Relaxed structures from a DFT study of HNMe2 adsorbed on bare tetragonal W2N(001), of the β-Mo2N type

They can include metastable forms and reference structures, such as a clean host or a free molecule. Learned potentials proposed many of the starting structures, and made any amorphous part.

A slab (C2H7N33W64), relaxed in r2SCAN+rVV10 with the first 48 atoms held:
106
Lattice="12.1025 0 0 0 12.1025 0 0 0 27" pbc="T T F"
W 3.026 0 5
W 9.077 0 5
W 0 3.026 5
W 6.051 3.026 5
W 3.026 6.051 5
W 9.077 6.051 5
W 0 9.077 5
W 6.051 9.077 5
N 4.538 1.513 5.143
N 10.59 1.513 5.143
N 1.513 4.538 5.143
N 7.564 4.538 5.143
N 4.538 7.564 5.143
N 10.59 7.564 5.143
N 1.513 10.59 5.143
N 7.564 10.59 5.143
W 0 0 5.286
W 6.051 0 5.286
W 3.026 3.026 5.286
W 9.077 3.026 5.286
W 0 6.051 5.286
W 6.051 6.051 5.286
W 3.026 9.077 5.286
W 9.077 9.077 5.286
W 1.513 1.513 6.96
W 7.564 1.513 6.96
W 4.538 4.538 6.96
W 10.59 4.538 6.96
W 1.513 7.564 6.96
W 7.564 7.564 6.96
W 4.538 10.59 6.96
W 10.59 10.59 6.96
N 3.026 0 7.103
N 9.077 0 7.103
N 0 3.026 7.103
N 6.051 3.026 7.103
N 3.026 6.051 7.103
N 9.077 6.051 7.103
N 0 9.077 7.103
N 6.051 9.077 7.103
W 4.538 1.513 7.246
W 10.59 1.513 7.246
W 1.513 4.538 7.246
W 7.564 4.538 7.246
W 4.538 7.564 7.246
W 10.59 7.564 7.246
W 1.513 10.59 7.246
W 7.564 10.59 7.246
N 4.537 10.592 9.031
W 0.004 0.001 9.141
N 1.517 1.512 9.079
N 7.555 1.506 9.078
W 3.024 3.021 9.142
W 9.07 3.018 9.148
N 4.54 4.54 9.075
N 10.59 4.539 9.081
W 0.006 6.058 9.149
W 6.055 6.058 9.142
N 1.523 7.573 9.077
N 7.561 7.569 9.079
W 3.043 9.094 9.131
W 9.073 9.072 9.133
N 10.59 10.59 9.072
W 6.033 12.085 9.136
W 9.081 0.006 9.339
W 6.054 3.029 9.34
W 12.099 3.026 9.344
W 3.022 6.048 9.339
W 9.078 6.051 9.345
W 12.1 9.074 9.34
W 6.037 9.092 9.36
W 3.033 12.087 9.36
W 4.556 1.536 10.976
W 10.596 1.513 10.983
W 1.518 4.529 10.981
W 7.563 4.544 10.982
W 4.522 7.549 10.981
W 10.582 7.57 10.982
W 1.501 10.573 10.986
W 7.595 10.602 10.982
W 1.511 1.501 11.083
W 7.594 1.542 11.086
W 4.536 4.541 11.081
W 10.588 4.541 11.084
W 1.47 7.524 11.084
W 7.545 7.574 11.088
W 4.537 10.592 11.145
W 10.593 10.596 11.079
N 6.069 0.007 11.305
N 6.05 6.047 11.35
N 3.006 9.058 11.294
N 9.084 9.073 11.337
N 3.023 3.022 11.351
N 9.089 3.038 11.368
N 12.087 6.033 11.373
N 12.1 12.101 11.352
N 4.685 10.586 13.413
H 5.687 10.412 13.507
H 5.019 0.555 13.647
H 4.318 8.531 13.719
H 3.345 0.018 13.917
H 2.917 9.586 13.957
C 3.991 9.493 14.12
C 4.395 11.873 14.08
H 4.205 9.533 15.192
H 4.6 11.808 15.154

A slab (C2H7N33W64), relaxed in r2SCAN+rVV10 with the first 48 atoms held:
106
Lattice="12.1025 0 0 0 12.1025 0 0 0 27" pbc="T T F"
W 3.026 0 5
W 9.077 0 5
W 0 3.026 5
W 6.051 3.026 5
W 3.026 6.051 5
W 9.077 6.051 5
W 0 9.077 5
W 6.051 9.077 5
N 4.538 1.513 5.143
N 10.59 1.513 5.143
N 1.513 4.538 5.143
N 7.564 4.538 5.143
N 4.538 7.564 5.143
N 10.59 7.564 5.143
N 1.513 10.59 5.143
N 7.564 10.59 5.143
W 0 0 5.286
W 6.051 0 5.286
W 3.026 3.026 5.286
W 9.077 3.026 5.286
W 0 6.051 5.286
W 6.051 6.051 5.286
W 3.026 9.077 5.286
W 9.077 9.077 5.286
W 1.513 1.513 6.96
W 7.564 1.513 6.96
W 4.538 4.538 6.96
W 10.59 4.538 6.96
W 1.513 7.564 6.96
W 7.564 7.564 6.96
W 4.538 10.59 6.96
W 10.59 10.59 6.96
N 3.026 0 7.103
N 9.077 0 7.103
N 0 3.026 7.103
N 6.051 3.026 7.103
N 3.026 6.051 7.103
N 9.077 6.051 7.103
N 0 9.077 7.103
N 6.051 9.077 7.103
W 4.538 1.513 7.246
W 10.59 1.513 7.246
W 1.513 4.538 7.246
W 7.564 4.538 7.246
W 4.538 7.564 7.246
W 10.59 7.564 7.246
W 1.513 10.59 7.246
W 7.564 10.59 7.246
N 4.54 10.587 9.031
W 0.004 0.005 9.133
N 1.516 1.508 9.08
N 7.554 1.504 9.077
W 3.022 3.019 9.142
W 9.071 3.019 9.149
N 4.537 4.537 9.075
N 10.59 4.538 9.081
W 0.007 6.059 9.149
W 6.053 6.056 9.142
N 1.522 7.571 9.078
N 7.56 7.565 9.078
W 3.044 9.095 9.136
W 9.073 9.076 9.14
N 10.59 10.589 9.072
W 6.034 12.085 9.131
W 9.079 0.002 9.34
W -0.001 3.027 9.345
W 6.055 3.029 9.339
W 3.023 6.048 9.34
W 9.081 6.052 9.343
W 12.099 9.071 9.339
W 6.044 9.093 9.36
W 3.041 12.088 9.36
W 4.555 1.529 10.981
W 10.598 1.508 10.982
W 1.514 4.533 10.982
W 7.56 4.548 10.981
W 4.521 7.541 10.975
W 10.583 7.564 10.983
W 1.482 10.577 10.982
W 7.576 10.606 10.986
W 1.531 1.502 11.088
W 7.606 1.552 11.084
W 4.542 4.537 11.082
W 10.592 4.536 11.084
W 1.483 7.535 11.086
W 7.566 7.576 11.083
W 4.541 10.588 11.145
W 10.587 10.584 11.079
N 6.072 0.019 11.295
N 12.096 0.003 11.337
N 3.027 3.03 11.35
N 3.009 9.07 11.304
N 9.092 3.044 11.372
N 12.09 6.039 11.368
N 6.054 6.055 11.351
N 9.08 9.078 11.351
N 4.393 10.594 13.413
H 3.39 10.76 13.507
H 4.075 8.52 13.648
H 4.743 0.549 13.719
H 5.744 9.07 13.919
H 6.153 11.608 13.956
C 4.692 9.309 14.082
C 5.079 11.693 14.12
H 4.486 9.374 15.155
H 4.866 11.651 15.192

A slab (C2H7N33W64), relaxed in r2SCAN+rVV10 with the first 48 atoms held:
106
Lattice="12.1025 0 0 0 12.1025 0 0 0 27" pbc="T T F"
W 3.026 0 5
W 9.077 0 5
W 0 3.026 5
W 6.051 3.026 5
W 3.026 6.051 5
W 9.077 6.051 5
W 0 9.077 5
W 6.051 9.077 5
N 4.538 1.513 5.143
N 10.59 1.513 5.143
N 1.513 4.538 5.143
N 7.564 4.538 5.143
N 4.538 7.564 5.143
N 10.59 7.564 5.143
N 1.513 10.59 5.143
N 7.564 10.59 5.143
W 0 0 5.286
W 6.051 0 5.286
W 3.026 3.026 5.286
W 9.077 3.026 5.286
W 0 6.051 5.286
W 6.051 6.051 5.286
W 3.026 9.077 5.286
W 9.077 9.077 5.286
W 1.513 1.513 6.96
W 7.564 1.513 6.96
W 4.538 4.538 6.96
W 10.59 4.538 6.96
W 1.513 7.564 6.96
W 7.564 7.564 6.96
W 4.538 10.59 6.96
W 10.59 10.59 6.96
N 3.026 0 7.103
N 9.077 0 7.103
N 0 3.026 7.103
N 6.051 3.026 7.103
N 3.026 6.051 7.103
N 9.077 6.051 7.103
N 0 9.077 7.103
N 6.051 9.077 7.103
W 4.538 1.513 7.246
W 10.59 1.513 7.246
W 1.513 4.538 7.246
W 7.564 4.538 7.246
W 4.538 7.564 7.246
W 10.59 7.564 7.246
W 1.513 10.59 7.246
W 7.564 10.59 7.246
N 4.541 10.589 9.032
W 0.007 0.004 9.142
N 1.518 1.509 9.08
N 7.557 1.504 9.078
W 3.02 3.022 9.134
W 9.07 3.019 9.149
N 4.539 4.539 9.072
N 10.591 4.538 9.081
W 0.006 6.058 9.149
W 6.052 6.056 9.141
N 1.522 7.574 9.077
N 7.563 7.568 9.078
W 3.043 9.095 9.131
W 9.073 9.076 9.142
N 10.591 10.591 9.075
W 6.033 12.084 9.135
W 9.081 0.003 9.34
W -0.001 3.027 9.345
W 6.057 3.03 9.339
W 3.023 6.049 9.34
W 9.077 6.048 9.344
W 12.099 9.073 9.339
W 6.036 9.084 9.359
W 3.04 12.088 9.36
W 4.551 1.543 10.982
W 10.595 1.512 10.982
W 1.518 4.53 10.982
W 7.564 4.545 10.983
W 4.522 7.552 10.986
W 10.581 7.569 10.981
W 1.497 10.573 10.982
W 7.587 10.608 10.975
W 1.524 1.494 11.088
W 7.594 1.543 11.085
W 4.544 4.541 11.079
W 10.592 4.537 11.084
W 1.473 7.522 11.084
W 7.552 7.563 11.083
W 4.54 10.587 11.145
W 10.592 10.587 11.081
N 6.058 0.017 11.303
N 12.098 -0.001 11.349
N 3.022 3.032 11.338
N 3.007 9.056 11.294
N 9.089 3.038 11.369
N 6.05 6.048 11.351
N 12.084 6.036 11.373
N 9.073 9.075 11.351
N 4.535 10.732 13.415
H 4.331 11.728 13.511
H 6.597 11.128 13.644
H 2.494 10.302 13.73
H 6.11 9.439 13.915
H 3.592 8.933 13.956
C 3.467 10.002 14.125
C 5.833 10.481 14.079
H 3.507 10.213 15.197
H 5.764 10.684 15.152

A slab (C2H7N33W64), relaxed in rev-vdW-DF2 with the first 48 atoms held:
106
Lattice="12.1522 0 0 0 12.1522 0 0 0 27.1107" pbc="T T F"
W 3.038 0 5.021
W 9.114 0 5.021
W 0 3.038 5.021
W 6.076 3.038 5.021
W 3.038 6.076 5.021
W 9.114 6.076 5.021
W 0 9.114 5.021
W 6.076 9.114 5.021
N 4.557 1.519 5.164
N 10.633 1.519 5.164
N 1.519 4.557 5.164
N 7.595 4.557 5.164
N 4.557 7.595 5.164
N 10.633 7.595 5.164
N 1.519 10.633 5.164
N 7.595 10.633 5.164
W 0 0 5.308
W 6.076 0 5.308
W 3.038 3.038 5.308
W 9.114 3.038 5.308
W 0 6.076 5.308
W 6.076 6.076 5.308
W 3.038 9.114 5.308
W 9.114 9.114 5.308
W 1.519 1.519 6.989
W 7.595 1.519 6.989
W 4.557 4.557 6.989
W 10.633 4.557 6.989
W 1.519 7.595 6.989
W 7.595 7.595 6.989
W 4.557 10.633 6.989
W 10.633 10.633 6.989
N 3.038 0 7.132
N 9.114 0 7.132
N 0 3.038 7.132
N 6.076 3.038 7.132
N 3.038 6.076 7.132
N 9.114 6.076 7.132
N 0 9.114 7.132
N 6.076 9.114 7.132
W 4.557 1.519 7.276
W 10.633 1.519 7.276
W 1.519 4.557 7.276
W 7.595 4.557 7.276
W 4.557 7.595 7.276
W 10.633 7.595 7.276
W 1.519 10.633 7.276
W 7.595 10.633 7.276
N 1.524 1.515 9.123
N 7.59 1.513 9.119
N 4.557 4.558 9.115
N 10.634 4.557 9.122
N 1.526 7.602 9.119
N 7.593 7.599 9.121
N 4.559 10.632 9.076
N 10.634 10.634 9.117
W 0.006 0.004 9.181
W 3.033 3.035 9.175
W 9.108 3.032 9.187
W 0.005 6.081 9.187
W 6.077 6.08 9.18
W 3.053 9.129 9.175
W 9.11 9.112 9.181
W 6.061 12.137 9.177
W 9.117 0.003 9.383
W 0 3.039 9.388
W 6.081 3.042 9.383
W 3.035 6.074 9.384
W 9.114 6.073 9.387
W 6.061 9.122 9.402
W 12.149 9.111 9.383
W 3.052 12.138 9.402
W 4.567 1.547 11.043
W 10.638 1.519 11.045
W 1.522 4.551 11.044
W 7.596 4.563 11.045
W 4.545 7.582 11.047
W 10.626 7.598 11.043
W 1.502 10.62 11.04
W 7.618 10.649 11.035
W 1.529 1.505 11.142
W 7.619 1.544 11.139
W 4.561 4.559 11.133
W 10.635 4.556 11.137
W 1.486 7.562 11.137
W 7.585 7.595 11.138
W 10.633 10.631 11.135
W 4.556 10.63 11.199
N 6.083 0.015 11.349
N 3.021 9.095 11.345
N 12.148 -0.001 11.389
N 3.035 3.045 11.381
N 9.124 3.048 11.406
N 6.075 6.073 11.392
N 12.138 6.064 11.409
N 9.112 9.112 11.39
N 4.539 10.799 13.473
H 4.386 11.816 13.55
H 6.627 11.091 13.719
H 2.461 10.487 13.763
H 3.487 9.051 14.032
H 6.047 9.424 14.011
C 3.418 10.137 14.181
C 5.818 10.488 14.158
H 5.748 10.712 15.236
H 3.453 10.367 15.258

A slab (C2H7N33W64), relaxed in vdW-DF2 with the first 48 atoms held:
106
Lattice="12.4571 0 0 0 12.4571 0 0 0 27.7911" pbc="T T F"
W 3.115 0 5.146
W 9.343 0 5.146
W 0 3.115 5.146
W 6.228 3.115 5.146
W 3.115 6.228 5.146
W 9.343 6.228 5.146
W 0 9.343 5.146
W 6.228 9.343 5.146
N 4.671 1.557 5.294
N 10.9 1.557 5.294
N 1.557 4.671 5.294
N 7.786 4.671 5.294
N 4.671 7.786 5.294
N 10.9 7.786 5.294
N 1.557 10.9 5.294
N 7.786 10.9 5.294
W 0 0 5.441
W 6.228 0 5.441
W 3.115 3.115 5.441
W 9.343 3.115 5.441
W 0 6.228 5.441
W 6.228 6.228 5.441
W 3.115 9.343 5.441
W 9.343 9.343 5.441
W 1.557 1.557 7.164
W 7.786 1.557 7.164
W 4.671 4.671 7.164
W 10.9 4.671 7.164
W 1.557 7.786 7.164
W 7.786 7.786 7.164
W 4.671 10.9 7.164
W 10.9 10.9 7.164
N 3.115 0 7.311
N 9.343 0 7.311
N 0 3.115 7.311
N 6.228 3.115 7.311
N 3.115 6.228 7.311
N 9.343 6.228 7.311
N 0 9.343 7.311
N 6.228 9.343 7.311
W 4.671 1.557 7.458
W 10.9 1.557 7.458
W 1.557 4.671 7.458
W 7.786 4.671 7.458
W 4.671 7.786 7.458
W 10.9 7.786 7.458
W 1.557 10.9 7.458
W 7.786 10.9 7.458
W 3.106 3.105 9.33
W 3.108 9.334 9.294
W 9.333 9.335 9.338
N 4.655 10.88 9.346
W 0.003 0.012 9.416
N 1.563 1.553 9.365
N 7.778 1.55 9.364
W 9.347 3.12 9.364
N 4.658 4.661 9.358
N 10.898 4.668 9.361
W 0.005 6.233 9.42
W 6.236 6.229 9.414
N 1.565 7.793 9.359
N 7.782 7.789 9.362
N 10.89 10.888 9.358
W 6.212 12.441 9.445
W 3.166 0.011 9.698
W 9.364 0.017 9.669
W 0.013 3.127 9.681
W 6.246 3.138 9.671
W 3.109 6.221 9.675
W 9.352 6.238 9.678
W 12.446 9.336 9.671
W 6.233 9.383 9.695
W 10.846 1.618 11.331
W 4.618 1.661 11.336
W 1.627 4.608 11.336
W 7.847 4.618 11.333
W 4.593 7.849 11.31
W 10.835 7.856 11.335
W 1.613 10.821 11.299
W 7.885 10.851 11.325
W 1.491 1.459 11.448
W 7.761 1.534 11.435
W 10.971 4.742 11.439
W 4.782 4.791 11.439
W 1.438 7.67 11.442
W 7.694 7.718 11.442
W 11.017 11.006 11.438
N 3.124 9.353 11.506
W 4.808 11.035 11.512
N 3.123 3.138 11.566
N 9.363 3.134 11.635
N 9.36 9.354 11.577
N 6.295 0.071 11.727
N 0.016 0.015 11.754
N 6.247 6.247 11.753
N 12.434 6.209 11.754
N 4.675 11.124 13.873
H 4.367 12.094 13.984
H 2.656 10.479 14.095
H 6.689 11.718 14.227
H 3.872 9.217 14.358
H 6.365 9.986 14.463
C 3.632 10.266 14.531
C 5.978 10.993 14.617
H 3.601 10.465 15.606
H 5.826 11.169 15.686
